Relaxed structures from a DFT study of these cases:
- C on O's site with added H near the interface of amorphous SiO2 on amorphous InGaZnO4
- C on O's site near the interface of amorphous SiO2 on amorphous InGaZnO4

They can include metastable forms and reference structures, such as a clean host or a free molecule. Learned potentials proposed many of the starting structures, and made any amorphous part.

A periodic cell (CGa20HIn20O149Si35Zn20, charge +7), relaxed in r2SCAN:
246
Lattice="11 0 0 0 11 0 0 0 26.3236" pbc="T T T"
Si 9.374 10.017 0.14
O 6.673 1.725 0.343
Zn 0.552 5.482 0.251
O 7.708 9.904 0.377
O 4.542 10.142 0.37
Zn 8.765 2.029 0.466
O 1.886 2.233 0.526
O 1.732 7.143 0.461
O 4.59 3.547 0.562
O 1.776 10.101 0.637
O 9.924 0.454 0.686
O 9.654 5.739 0.745
Ga 6.242 10.998 0.702
In 5.474 5.597 0.812
O 10.166 8.907 1.05
O 6.785 7.296 1.228
In 0.905 0.729 1.623
Zn 2.803 3.608 1.633
Ga 0.988 8.428 1.586
In 8.924 7.326 1.691
O 1.057 4.589 2.029
O 9.079 3.059 2.058
Zn 4.232 9.592 2.322
O 4.483 5.602 2.616
O 6.001 10.943 2.563
Ga 10.67 3.559 2.754
O 10.95 7.265 2.835
O 2.48 8.549 2.753
O 3.113 0.153 2.939
O 6.081 3.054 3.063
In 4.71 1.538 3.219
O 0.431 1.923 3.288
Zn 7.836 2.492 3.337
Zn 6.566 7.526 3.272
O 3.175 2.975 3.409
O 8.317 8.543 3.422
Zn 3.525 7.05 3.466
O 0.308 10.081 3.478
Zn 0.875 5.777 3.711
Ga 5.544 4.639 3.789
O 7.078 5.746 3.846
O 4.979 8.42 3.813
Zn 7.413 10.309 3.8
Ga 2.118 10.024 4.031
O 8.408 0.95 4.401
O 10.342 4.504 4.385
In 10.21 8.408 4.407
In 10.549 0.628 4.757
O 2.454 6.131 4.803
Ga 2.495 2.147 4.897
O 4.312 1.599 5.311
In 8.422 5.198 5.301
O 1.675 0.519 5.387
O 4.815 4.703 5.47
O 2.694 9.035 5.491
Zn 4.906 9.221 5.575
O 6.808 9.866 5.627
O 7.263 3.467 5.652
O 0.222 7.124 5.776
O 9.765 9.785 5.995
O 1.94 3.448 6.158
Zn 10.973 3.645 6.212
Ga 3.129 4.941 6.192
O 8.711 7.179 6.237
Ga 1.964 7.51 6.25
In 8.108 1.732 6.398
O 10.211 1.844 6.417
Ga 8.067 8.894 6.457
Ga 5.731 3.813 6.817
Ga 4.702 0.908 6.926
O 9.569 4.744 7.073
Ga 10.23 6.479 7.206
O 4.423 10.133 7.184
In 2.277 10.484 7.241
O 2.768 6.301 7.382
O 6.201 1.799 7.487
O 4.066 3.926 7.838
O 6.652 5.095 7.835
O 1.396 8.63 7.84
Zn 10.641 9.607 7.763
O 3.182 1.277 8.009
O 6.855 8.2 8.021
Ga 2.506 2.949 8.418
O 8.579 9.481 8.381
O 0.617 0.084 8.492
Zn 10.49 1.673 8.529
O 8.518 2.25 8.484
O 0.653 3.328 8.712
O 0.19 6.351 8.749
Zn 5.739 6.637 8.741
Ga 7.901 4.057 8.778
C 7.503 8.916 8.864
H 4.333 0.796 9.137
O 4.272 7.837 9.209
In 2.261 7.093 9.327
Ga 6.775 1.507 9.392
Ga 10.783 4.759 9.621
O 5.1 0.529 9.714
O 6.527 3.292 9.92
Zn 4.76 4.158 9.858
O 8.938 5.004 9.92
O 7.098 9.118 10.045
O 3.152 3.022 10.22
In 4.75 9.505 10.225
Zn 1.061 10.002 10.342
O 3.493 5.651 10.59
O 6.248 6.213 10.625
O 7.569 0.738 10.839
O 10.4 10.815 10.783
O 1.39 8.15 10.988
O 2.936 10.335 11.017
O 0.522 5.074 11.272
Ga 7.934 5.849 11.348
In 3.291 1.345 11.441
O 9.619 2.668 11.464
Zn 2.29 4.269 11.526
In 8.624 10.02 11.47
Ga 4.746 6.582 11.652
O 8.979 7.294 11.73
Ga 10.641 1.233 12.047
In 7.552 2.536 11.993
O 1.341 1.94 12.078
O 4.755 8.445 12.121
O 5.364 2.159 12.195
In 0.166 6.987 12.313
Zn 10.428 3.997 12.622
O 7.46 4.563 12.604
In 2.688 9.011 12.989
O 4.553 5.64 13.237
O 7.606 9.485 13.157
O 9.789 0.057 13.297
O 2.216 6.916 13.354
O 3.457 1.071 13.523
O 2.352 4.247 13.484
O 10.2 5.611 13.649
O 10.42 8.469 13.615
Si 5.035 1.467 13.668
Zn 8.537 7.808 13.656
Ga 5.758 9.123 13.722
O 1.273 10.319 13.685
O 5.844 0.06 13.75
O 10.713 2.642 14.047
Si 3.049 5.647 13.997
O 8.103 2.067 14.084
Si 10.763 9.97 14.109
In 1.817 2.245 14.229
In 6.054 4.33 14.193
Zn 7.73 0.156 14.353
O 6.566 7.555 14.37
O 4.059 9.136 14.635
O 5.32 2.559 14.779
Si 9.377 2.582 15.001
Si 9.773 5.522 15.227
O 9.048 4.095 15.47
O 8.669 6.732 15.47
O 3.375 5.673 15.556
O 10.288 10.1 15.651
O 6.448 5.31 15.847
Si 7.008 6.782 15.758
O 0.089 5.698 16.105
O 9.675 1.594 16.23
O 1.959 2.148 16.185
Si 3.996 9.699 16.21
O 5.382 10.524 16.346
O 7.86 10.808 16.435
O 2.71 10.617 16.46
Si 9.489 0.049 16.694
O 4.368 3.715 17.028
O 6.57 7.617 17.045
Si 3.573 5.106 17.091
Si 2.415 1.038 17.247
Si 6.476 0.155 17.346
O 4.09 8.489 17.253
O 6.282 1.752 17.422
Si 0.566 5.522 17.648
O 2.078 4.951 17.685
Si 4.945 2.532 17.962
O 4.491 6.091 17.985
Si 5.202 7.529 17.95
O 3.774 1.418 18.055
O 9.889 10.74 18.196
O 1.248 0.844 18.328
O 0.536 6.995 18.307
O 10.523 4.532 18.389
O 6.493 10.483 18.809
Si 10.861 0.695 19.113
O 9.993 2.054 19.23
O 5.365 3.141 19.398
O 5.722 8.024 19.4
Si 10.285 3.571 19.668
O 2.587 8.019 19.682
Si 1.1 7.371 19.767
Si 5.851 9.545 19.978
O 3.115 4.149 20.313
O 4.322 9.919 20.364
O 0.13 8.434 20.498
O 0.165 0.062 20.551
O 0.631 3.484 20.552
Si 4.671 3.896 20.624
O 9.05 4.138 20.589
O 1.199 6.023 20.652
O 5.326 5.362 20.896
Si 3.306 8.788 20.918
Si 1.725 4.55 21.008
O 6.665 9.611 21.37
Si 0.59 9.735 21.353
O 2.159 9.586 21.733
O 4.029 7.633 21.846
O 4.805 2.988 21.969
Si 8.733 3.9 22.142
Si 4.998 6.367 22.112
O 7.391 3.072 22.441
O 1.908 4.502 22.619
O 6.423 6.947 22.618
O 6.003 0.795 22.726
O 10.037 3.214 22.812
O 10.838 9.788 22.771
Si 6.72 10.358 22.813
Si 5.989 2.385 22.871
O 8.874 8.026 22.901
O 8.555 5.327 23.024
O 8.306 10.618 23.074
Si 7.883 6.817 23.23
O 4.368 5.415 23.316
Si 9.41 9.494 23.377
Si 2.939 4.795 23.79
O 6.092 9.563 24.099
Si 10.533 3.122 24.335
O 5.668 2.726 24.445
O 0.689 2.003 24.531
O 2.942 3.415 24.697
O 2.395 6.026 24.735
O 7.689 6.804 24.881
O 10.917 4.582 24.972
O 2.902 8.828 25.042
O 9.646 9.526 24.986
O 2.939 0.643 25.093
Si 2.153 2.095 25.219
O 9.116 2.854 25.154
In 8.725 4.979 25.402
Si 2.885 7.29 25.598
In 6.32 8.243 25.583
Si 3.03 10.223 25.864
Si 5.873 3.03 25.991
O 4.466 7.09 26.062
O 6.864 4.336 26.209

A periodic cell (CGa20HIn20O149Si35Zn20, charge +7), relaxed in r2SCAN:
246
Lattice="11 0 0 0 11 0 0 0 26.3236" pbc="T T T"
Si 9.269 9.988 0.066
Zn 0.614 5.485 0.232
O 6.624 1.773 0.257
O 7.612 9.878 0.308
O 4.495 10.252 0.429
O 9.717 0.495 0.499
Zn 8.61 2.174 0.51
O 1.923 2.309 0.465
O 4.567 3.628 0.483
O 1.703 7.23 0.461
Ga 6.21 0.07 0.675
O 9.71 5.782 0.707
O 1.774 10.24 0.691
In 5.462 5.624 0.798
O 10.101 8.993 1.081
In 0.631 0.883 1.252
O 6.839 7.262 1.259
Ga 0.949 8.491 1.613
Zn 2.87 3.571 1.712
In 8.976 7.309 1.736
O 1.136 4.602 1.98
O 9.041 3.154 2.084
Zn 4.329 9.528 2.289
O 6.144 10.983 2.531
O 4.385 5.565 2.566
Ga 10.707 3.586 2.692
O 2.489 8.63 2.708
O 10.954 7.296 2.852
O 0.358 1.855 3.023
O 6.075 3.093 2.996
Zn 6.63 7.479 3.306
O 3.201 2.705 3.423
Zn 3.464 7.046 3.423
In 4.923 1.497 3.539
Zn 7.896 2.774 3.544
O 8.325 8.565 3.507
O 0.267 10.064 3.497
Zn 7.693 10.383 3.502
Ga 5.477 4.651 3.74
Zn 0.877 5.754 3.743
O 3.741 10.782 3.696
O 5.011 8.319 3.758
O 7.022 5.723 3.964
Ga 2.057 10.081 3.988
O 8.474 0.937 4.295
O 10.526 4.436 4.327
In 10.246 8.4 4.483
In 10.594 0.733 4.645
O 2.467 6.161 4.827
Ga 2.666 2.201 5.112
Zn 4.468 9.435 5.183
O 1.687 0.614 5.319
O 4.816 4.699 5.449
O 7.276 3.252 5.491
O 2.444 9.038 5.478
O 4.474 1.882 5.688
In 7.847 5.267 5.801
O 0.194 7.058 5.816
Zn 10.879 3.632 6.076
O 9.824 9.73 6.093
O 7.089 10.316 6.146
O 1.918 3.52 6.217
Ga 3.163 4.979 6.251
O 8.65 7.187 6.346
Ga 1.928 7.479 6.299
In 8.076 1.51 6.389
O 10.181 1.813 6.368
Ga 5.529 3.418 6.629
H 6.209 10.196 6.579
Ga 8.197 8.93 6.661
O 4.433 10.141 6.902
O 9.477 4.678 7.051
Ga 10.201 6.373 7.203
In 2.202 10.503 7.166
O 2.889 6.374 7.405
Ga 4.718 0.837 7.529
O 6.248 1.869 7.52
O 6.65 4.94 7.634
O 4.034 3.901 7.838
O 1.458 8.6 7.902
Zn 10.686 9.476 7.886
O 2.991 1.253 8.007
O 6.855 8.229 8.119
Ga 2.441 2.964 8.411
O 0.586 0.037 8.483
Zn 10.498 1.634 8.477
O 8.541 2.107 8.493
O 8.707 9.295 8.578
O 0.6 3.289 8.747
Ga 7.862 3.921 8.731
O 0.204 6.274 8.716
Zn 5.74 6.563 8.665
C 7.574 8.806 9.025
O 5.412 0.249 9.257
In 2.266 7.072 9.358
O 4.343 7.748 9.438
Ga 6.88 1.387 9.466
Ga 10.738 4.714 9.634
Zn 4.774 4.078 9.85
O 8.883 4.958 9.837
O 6.552 3.207 9.921
O 3.133 3.014 10.194
O 7.194 8.967 10.207
In 4.841 9.552 10.244
Zn 1.092 10.005 10.338
O 6.204 6.045 10.524
O 3.405 5.6 10.556
O 10.439 10.802 10.818
O 7.619 0.683 10.981
O 1.38 8.151 10.987
O 2.982 10.329 10.976
O 0.476 5.069 11.276
Ga 7.899 5.773 11.289
In 3.233 1.335 11.382
O 9.595 2.688 11.477
Zn 2.244 4.237 11.511
Ga 4.691 6.634 11.473
In 8.7 9.978 11.577
O 8.94 7.204 11.73
Ga 10.629 1.255 12.038
O 5.302 2.008 12.044
In 7.537 2.507 12.047
O 1.325 1.974 12.063
O 4.782 8.461 12.123
In 0.153 6.98 12.306
Zn 10.397 4.008 12.641
O 7.425 4.538 12.595
In 2.711 9.016 12.98
O 4.521 5.706 13.124
O 7.624 9.463 13.245
O 9.808 0.086 13.318
O 2.176 6.942 13.357
O 3.418 1.05 13.491
O 2.353 4.267 13.47
O 10.366 8.501 13.532
Si 5 1.436 13.575
Zn 8.514 7.732 13.646
O 10.181 5.619 13.663
Ga 5.77 9.092 13.727
O 1.279 10.287 13.692
O 5.826 0.049 13.75
Si 3.051 5.679 13.941
O 8.115 2.052 14.117
O 10.722 2.655 14.053
In 5.971 4.438 14.148
Si 10.762 9.966 14.103
In 1.828 2.268 14.218
Zn 7.697 0.159 14.386
O 6.548 7.496 14.375
O 5.316 2.602 14.602
O 4.07 9.123 14.639
Si 9.394 2.574 15.017
Si 9.777 5.515 15.242
O 9.078 4.083 15.508
O 3.444 5.69 15.493
O 8.675 6.725 15.496
O 10.291 10.063 15.651
Si 7.017 6.759 15.773
O 6.475 5.277 15.855
O 0.11 5.717 16.087
O 9.712 1.572 16.231
O 1.954 2.148 16.176
Si 4.007 9.697 16.205
O 5.398 10.514 16.352
O 2.726 10.622 16.455
O 7.874 10.807 16.453
Si 9.509 0.031 16.691
O 4.374 3.718 16.954
Si 3.603 5.124 17.035
O 6.583 7.611 17.051
Si 2.426 1.044 17.234
O 4.094 8.488 17.25
Si 6.485 0.167 17.342
O 6.287 1.766 17.383
O 2.108 4.991 17.634
Si 0.596 5.558 17.624
Si 4.952 2.555 17.913
Si 5.21 7.536 17.946
O 3.786 1.439 18.033
O 4.515 6.088 17.961
O 9.914 10.742 18.199
O 1.277 0.841 18.334
O 0.555 7.043 18.261
O 10.567 4.57 18.388
O 6.497 10.518 18.817
Si 10.879 0.715 19.101
O 10.028 2.085 19.199
O 5.362 3.197 19.338
O 5.714 8.051 19.397
Si 10.313 3.598 19.653
Si 1.096 7.422 19.727
O 2.582 8.071 19.66
Si 5.843 9.574 19.971
O 3.108 4.19 20.292
O 4.317 9.959 20.355
O 0.125 8.479 20.469
O 0.161 0.106 20.558
O 0.639 3.517 20.569
Si 4.668 3.934 20.575
O 9.067 4.152 20.57
O 1.184 6.064 20.594
O 5.319 5.399 20.86
Si 3.297 8.83 20.902
Si 1.725 4.607 20.987
Si 0.58 9.769 21.343
O 6.652 9.637 21.369
O 2.149 9.615 21.729
O 4.022 7.67 21.821
O 4.814 3.008 21.905
Si 8.74 3.901 22.116
Si 4.997 6.407 22.071
O 7.401 3.064 22.388
O 1.905 4.633 22.599
O 6.428 6.979 22.567
O 5.992 0.817 22.736
Si 5.986 2.413 22.824
O 10.031 3.216 22.812
O 8.882 8.011 22.814
O 10.818 9.809 22.762
Si 6.688 10.37 22.818
O 8.544 5.326 23
O 8.277 10.598 23.109
Si 7.881 6.821 23.177
O 4.383 5.472 23.293
Si 9.39 9.466 23.343
Si 2.949 4.877 23.767
O 6.032 9.571 24.088
Si 10.535 3.157 24.334
O 5.657 2.811 24.38
O 0.688 2.027 24.538
O 2.957 3.462 24.608
O 2.441 6.079 24.773
O 7.694 6.832 24.831
O 10.951 4.622 24.934
O 9.602 9.398 24.962
O 2.95 0.697 25.056
O 2.887 8.909 25.087
Si 2.184 2.162 25.163
O 9.137 2.914 25.185
In 8.748 5.035 25.382
Si 2.885 7.367 25.633
In 6.348 8.254 25.566
Si 5.847 3.099 25.928
Si 3.016 10.312 25.888
O 4.471 7.187 26.116
O 6.869 4.378 26.174

A periodic cell (CGa20HIn20O149Si35Zn20, charge +6, net moment 1 μB), relaxed in r2SCAN:
246
Lattice="11 0 0 0 11 0 0 0 26.3236" pbc="T T T"
Si 9.371 10.092 0.137
Zn 0.586 5.61 0.333
O 6.703 1.787 0.39
O 7.698 9.969 0.354
O 4.619 10.206 0.427
O 1.69 7.319 0.523
Zn 8.743 2.128 0.602
O 1.919 2.323 0.636
O 4.618 3.625 0.558
O 9.905 0.527 0.702
O 1.848 10.232 0.711
In 5.476 5.666 0.792
Ga 6.283 0.088 0.857
O 9.672 5.807 0.854
O 10.133 8.957 1.035
O 6.784 7.332 1.297
In 0.85 0.815 1.653
Zn 2.893 3.697 1.737
Ga 0.95 8.617 1.74
In 8.93 7.409 1.786
O 1.128 4.689 2.052
O 9.131 3.055 2.217
Zn 4.339 9.638 2.448
O 4.37 5.598 2.55
O 6.059 10.93 2.689
Ga 10.711 3.692 2.796
O 2.53 8.607 2.804
O 10.903 7.438 2.994
O 3.303 0.18 3.127
O 6.083 3.047 3.058
O 0.461 10.281 3.184
O 0.584 2.084 3.433
Zn 6.501 7.483 3.357
O 3.298 3.034 3.531
Zn 3.52 7.083 3.467
O 8.213 8.519 3.526
In 4.811 1.519 3.564
Zn 7.881 2.729 3.632
Ga 5.386 4.595 3.723
Zn 0.84 5.883 3.779
O 6.934 5.699 3.968
O 4.973 8.439 3.952
Ga 2.144 10.077 4.043
Zn 7.443 10.307 3.962
O 8.483 0.938 4.293
O 10.462 4.591 4.385
In 10.536 0.572 4.718
Ga 2.108 2.298 4.698
In 9.934 8.205 4.698
O 2.463 6.191 4.835
O 1.7 0.568 5.356
O 4.803 4.664 5.461
O 2.6 9.048 5.571
O 4.57 1.757 5.661
O 7.219 3.182 5.653
In 7.532 5.4 5.906
O 0.16 6.949 5.895
Zn 4.637 8.758 5.887
O 10.224 9.826 5.903
O 7.114 10.259 5.959
O 1.795 3.49 6.148
Zn 10.64 3.642 6.054
Ga 3.105 4.915 6.178
Ga 1.884 7.465 6.299
In 7.961 1.313 6.412
O 10.084 1.808 6.395
O 8.632 7.301 6.393
Ga 5.491 3.295 6.58
O 5.909 7.514 6.719
Ga 7.342 8.667 6.85
O 9.248 4.698 7.116
Ga 4.56 0.767 7.22
In 2.042 10.477 7.209
Ga 10.099 6.343 7.267
O 2.862 6.314 7.384
O 4.309 9.98 7.49
O 6.112 1.613 7.697
O 6.517 4.803 7.702
Zn 10.515 9.404 7.747
O 3.964 3.805 7.754
O 1.366 8.547 7.909
O 2.935 1.183 8.049
Ga 2.359 2.913 8.283
Zn 10.4 1.603 8.408
Zn 5.546 6.588 8.396
O 0.42 10.962 8.502
O 8.429 2.051 8.553
O 0.54 3.221 8.726
Ga 7.888 3.904 8.65
O 0.166 6.169 8.732
C 7.84 9.01 8.752
O 9.09 8.909 9.044
In 2.164 6.985 9.306
O 4.243 7.701 9.443
Ga 6.642 1.483 9.52
Zn 4.725 4.087 9.675
Ga 10.731 4.62 9.664
O 7.059 9.284 9.715
In 4.637 9.634 9.798
O 8.882 4.883 9.872
O 6.531 3.29 9.993
O 5.078 0.602 10.102
O 3.079 3.005 10.117
Zn 0.947 9.865 10.193
O 6.269 6.272 10.329
O 3.465 5.562 10.454
O 2.788 10.178 10.835
O 10.361 10.655 10.905
In 3.139 1.188 11.049
O 1.3 8.045 10.954
O 7.565 0.735 11.073
Ga 7.89 5.912 11.134
O 0.532 5.035 11.268
Ga 4.715 6.752 11.267
In 8.757 9.484 11.307
O 9.742 2.65 11.44
Zn 2.346 4.251 11.431
H 6.805 0.38 11.572
O 8.958 7.323 11.66
Ga 10.601 1.107 12.024
O 1.306 1.798 12.012
In 7.771 2.783 11.988
O 4.78 8.539 11.995
In 0.195 6.941 12.346
O 5.703 2.643 12.548
O 7.548 4.789 12.551
Zn 10.62 3.954 12.653
In 2.736 9.008 12.812
O 4.521 5.779 12.991
O 7.625 9.479 13.026
O 3.589 1.139 13.125
O 2.405 4.241 13.379
O 2.185 6.944 13.356
O 9.873 0.114 13.462
O 10.377 8.501 13.539
O 5.96 0.166 13.599
Si 5.082 1.511 13.594
Ga 5.782 9.126 13.556
O 10.225 5.591 13.653
Zn 8.527 7.787 13.677
O 1.347 10.245 13.716
In 5.933 4.446 13.895
Si 3.085 5.669 13.857
In 1.898 2.155 14.043
O 8.19 2.142 14.068
O 10.824 2.695 14.105
Si 10.827 9.944 14.145
Zn 7.895 0.179 14.159
O 6.586 7.604 14.36
O 4.115 9.222 14.509
O 5.101 2.641 14.778
Si 9.463 2.589 15.016
Si 9.802 5.505 15.23
O 3.493 5.596 15.412
O 8.671 6.694 15.438
O 9.13 4.077 15.55
O 6.439 5.24 15.629
Si 7.006 6.716 15.682
O 10.375 10.005 15.706
O 2.272 2.096 15.976
O 0.101 5.739 16.117
Si 4.072 9.695 16.105
O 9.765 1.548 16.201
O 5.425 10.579 16.243
O 7.917 10.801 16.38
O 2.771 10.564 16.459
Si 9.543 0.01 16.672
O 4.467 3.697 16.993
Si 3.621 5.074 16.972
O 6.633 7.454 17.043
O 4.204 8.462 17.113
Si 2.502 1.027 17.155
Si 6.532 0.149 17.27
O 6.325 1.747 17.404
O 2.123 4.89 17.548
Si 0.629 5.513 17.633
O 4.474 6.075 17.911
Si 5.24 7.49 17.898
O 3.807 1.418 18.044
Si 4.995 2.518 17.969
O 1.222 0.975 18.121
O 9.913 10.77 18.2
O 0.663 6.987 18.285
O 10.612 4.552 18.448
O 6.51 10.451 18.721
Si 10.923 0.744 19.047
O 10.056 2.09 19.262
O 5.725 8.022 19.345
O 5.372 3.154 19.401
Si 10.341 3.6 19.735
O 2.662 8.025 19.674
Si 1.175 7.382 19.755
Si 5.878 9.546 19.922
O 4.358 9.936 20.329
O 0.362 0.087 20.439
O 3.13 4.14 20.351
O 0.192 8.46 20.449
O 0.665 3.51 20.648
Si 4.691 3.905 20.65
O 9.106 4.159 20.662
O 1.249 6.046 20.656
O 5.328 5.378 20.913
Si 3.364 8.8 20.917
Si 1.765 4.584 21.072
O 6.702 9.646 21.302
Si 0.653 9.762 21.306
O 2.207 9.578 21.734
O 4.094 7.664 21.848
O 4.858 3.006 21.989
Si 5.046 6.39 22.139
Si 8.779 3.942 22.224
O 7.436 3.101 22.491
O 6.492 6.953 22.584
O 6.033 0.811 22.724
O 1.958 4.609 22.677
O 10.843 9.86 22.686
Si 6.745 10.365 22.771
Si 6.033 2.4 22.909
O 10.073 3.264 22.918
O 8.927 8.061 22.954
O 8.328 10.651 23.011
O 8.591 5.374 23.095
Si 7.913 6.868 23.287
O 4.408 5.48 23.369
Si 9.444 9.558 23.364
Si 2.964 4.909 23.874
O 6.139 9.503 24.009
Si 10.567 3.209 24.45
O 5.702 2.739 24.478
O 0.731 2.097 24.643
O 2.954 3.532 24.778
O 2.428 6.155 24.801
O 7.674 6.878 24.928
O 10.948 4.69 25.044
O 9.693 9.674 24.965
O 2.939 8.957 25.1
O 3.017 0.768 25.184
Si 2.199 2.199 25.33
O 9.165 2.946 25.283
In 8.759 5.074 25.492
Si 2.871 7.431 25.688
In 6.317 8.364 25.653
Si 5.904 3.078 26.024
Si 3.091 10.337 25.954
O 4.462 7.209 26.134
O 6.888 4.396 26.22

A periodic cell (CGa20HIn20O149Si35Zn20, charge +7), relaxed in r2SCAN:
246
Lattice="11 0 0 0 11 0 0 0 26.3236" pbc="T T T"
Si 9.373 10.104 0.144
Zn 0.588 5.627 0.348
O 7.698 9.982 0.348
O 6.715 1.797 0.392
O 4.638 10.203 0.413
O 1.687 7.333 0.523
Zn 8.751 2.135 0.621
O 1.925 2.335 0.632
O 4.618 3.63 0.56
O 9.911 0.537 0.705
O 1.86 10.24 0.707
In 5.476 5.672 0.806
O 9.675 5.829 0.837
Ga 6.287 0.102 0.87
O 10.134 8.962 1.027
O 6.787 7.337 1.301
In 0.872 0.822 1.66
Zn 2.892 3.712 1.747
In 8.934 7.417 1.797
Ga 0.949 8.629 1.753
O 1.123 4.697 2.054
O 9.126 3.081 2.22
Zn 4.341 9.64 2.454
O 4.359 5.595 2.552
O 6.057 10.931 2.694
Ga 10.714 3.693 2.808
O 2.535 8.61 2.803
O 10.9 7.441 2.995
O 3.301 0.186 3.116
O 6.081 3.05 3.052
O 0.469 10.28 3.174
O 0.59 2.088 3.432
Zn 6.504 7.486 3.372
O 3.298 3.039 3.531
Zn 3.519 7.085 3.474
O 8.215 8.523 3.529
In 4.81 1.523 3.567
Zn 7.879 2.742 3.641
Ga 5.38 4.594 3.725
Zn 0.839 5.889 3.792
O 6.933 5.697 3.961
O 4.973 8.441 3.953
Ga 2.149 10.08 4.045
Zn 7.448 10.314 3.965
O 8.489 0.945 4.284
O 10.46 4.598 4.391
In 10.541 0.575 4.713
Ga 2.119 2.3 4.709
In 9.933 8.205 4.706
O 2.463 6.196 4.841
O 1.703 0.568 5.352
O 4.803 4.667 5.463
O 7.222 3.187 5.644
O 2.596 9.049 5.574
O 4.553 1.766 5.659
In 7.538 5.4 5.899
O 0.161 6.953 5.903
Zn 4.631 8.753 5.889
O 10.239 9.831 5.899
O 7.127 10.262 5.956
O 1.797 3.495 6.15
Zn 10.652 3.649 6.062
Ga 3.106 4.918 6.183
Ga 1.884 7.469 6.309
In 7.97 1.317 6.407
O 10.094 1.813 6.387
O 8.634 7.3 6.386
Ga 5.494 3.3 6.582
O 5.905 7.512 6.715
Ga 7.338 8.664 6.838
O 9.252 4.701 7.125
Ga 4.559 0.772 7.219
In 2.037 10.483 7.208
Ga 10.1 6.349 7.275
O 2.853 6.312 7.391
O 4.31 9.982 7.48
O 6.117 1.619 7.676
O 6.525 4.81 7.693
Zn 10.514 9.411 7.745
O 3.969 3.81 7.76
O 1.369 8.556 7.924
O 2.934 1.184 8.049
Ga 2.367 2.917 8.291
Zn 10.407 1.614 8.399
Zn 5.554 6.575 8.397
O 8.437 2.049 8.539
O 0.413 10.968 8.508
Ga 7.899 3.909 8.641
O 0.547 3.23 8.725
O 0.16 6.184 8.747
C 7.835 8.991 8.74
O 9.087 8.903 9.034
In 2.175 6.981 9.316
O 4.253 7.683 9.441
Ga 6.654 1.477 9.498
Zn 4.737 4.079 9.687
Ga 10.734 4.626 9.662
O 7.051 9.243 9.706
In 4.639 9.62 9.763
O 8.887 4.862 9.893
O 6.548 3.284 9.964
O 5.092 0.586 10.064
O 3.089 2.999 10.122
Zn 0.963 9.854 10.173
O 6.271 6.248 10.344
O 3.467 5.557 10.469
O 2.799 10.169 10.811
O 10.384 10.607 10.936
O 7.583 0.693 11.037
In 3.174 1.177 11.041
O 1.311 8.039 10.973
Ga 7.883 5.88 11.163
O 0.531 5.018 11.277
Ga 4.726 6.73 11.288
In 8.748 9.461 11.274
Zn 2.349 4.243 11.431
H 6.804 0.366 11.526
O 9.752 2.612 11.456
O 8.951 7.305 11.679
Ga 10.622 1.073 12.032
O 1.321 1.776 12.011
In 7.767 2.765 11.955
O 4.776 8.525 11.999
In 0.192 6.925 12.35
O 5.72 2.558 12.457
Zn 10.631 3.92 12.648
O 7.533 4.754 12.576
In 2.729 8.991 12.781
O 4.534 5.753 13.015
O 7.637 9.467 13.019
O 3.601 1.088 13.115
O 2.413 4.227 13.383
O 2.188 6.929 13.352
O 9.879 0.092 13.481
Ga 5.765 9.146 13.541
O 5.97 0.142 13.594
Si 5.095 1.514 13.586
O 10.233 5.556 13.649
O 10.373 8.464 13.58
Zn 8.518 7.793 13.683
O 1.345 10.208 13.723
In 5.889 4.304 13.898
Si 3.091 5.66 13.859
In 1.949 2.154 14.024
Zn 7.902 0.185 14.105
O 8.203 2.131 14.066
O 10.847 2.68 14.116
Si 10.828 9.916 14.164
O 6.586 7.627 14.352
O 4.106 9.22 14.513
O 5.032 2.572 14.799
Si 9.478 2.572 15.014
Si 9.79 5.483 15.217
O 3.453 5.603 15.429
O 8.645 6.664 15.41
O 9.134 4.056 15.56
O 6.392 5.231 15.584
Si 6.981 6.692 15.649
O 10.381 9.989 15.727
O 2.196 2.1 15.997
O 0.072 5.753 16.122
Si 4.072 9.714 16.091
O 9.778 1.538 16.209
O 5.416 10.605 16.247
O 7.917 10.801 16.385
O 2.767 10.581 16.457
Si 9.54 0.003 16.671
O 4.473 3.749 17.049
Si 3.587 5.095 16.982
O 6.608 7.421 17.022
O 4.206 8.499 17.127
Si 2.497 1.032 17.16
Si 6.537 0.17 17.259
O 6.338 1.766 17.418
O 2.093 4.89 17.567
Si 0.604 5.527 17.631
O 4.418 6.114 17.928
Si 5.231 7.501 17.89
O 3.806 1.45 18.023
Si 5.011 2.539 17.97
O 1.236 0.978 18.157
O 9.912 10.778 18.207
O 0.657 7.003 18.282
O 10.585 4.58 18.463
O 6.513 10.466 18.712
Si 10.908 0.755 19.052
O 10.06 2.111 19.263
O 5.733 8.032 19.334
O 5.375 3.139 19.424
Si 10.322 3.627 19.745
Si 1.176 7.396 19.746
O 2.669 8.038 19.673
Si 5.887 9.557 19.903
O 4.364 9.941 20.322
O 0.36 0.109 20.449
O 3.12 4.129 20.355
O 0.203 8.482 20.44
O 0.644 3.542 20.664
Si 4.684 3.901 20.66
O 9.085 4.165 20.674
O 1.272 6.067 20.653
O 5.307 5.382 20.907
Si 3.372 8.808 20.924
Si 1.766 4.598 21.083
O 6.699 9.659 21.293
Si 0.656 9.776 21.31
O 2.213 9.599 21.73
O 4.096 7.673 21.849
O 4.849 3.009 22.003
Si 5.047 6.393 22.141
Si 8.766 3.951 22.241
O 7.427 3.106 22.503
O 6.499 6.957 22.557
O 6.027 0.815 22.726
O 1.959 4.632 22.683
O 10.84 9.871 22.682
Si 6.745 10.374 22.765
Si 6.025 2.404 22.924
O 10.062 3.266 22.926
O 8.931 8.066 22.952
O 8.331 10.657 22.996
O 8.586 5.382 23.108
Si 7.905 6.881 23.291
O 4.412 5.489 23.369
Si 9.443 9.558 23.37
Si 2.969 4.921 23.884
O 6.167 9.487 23.994
O 5.698 2.735 24.489
Si 10.58 3.216 24.453
O 0.746 2.108 24.633
O 2.962 3.539 24.773
O 2.431 6.166 24.804
O 7.656 6.897 24.924
O 10.956 4.7 25.042
O 9.686 9.698 24.962
O 2.949 8.964 25.095
O 3.03 0.776 25.182
Si 2.211 2.206 25.332
O 9.186 2.964 25.303
In 8.747 5.094 25.497
Si 2.872 7.442 25.695
In 6.307 8.379 25.685
Si 5.906 3.084 26.035
Si 3.101 10.343 25.953
O 4.462 7.214 26.139
O 6.886 4.406 26.214
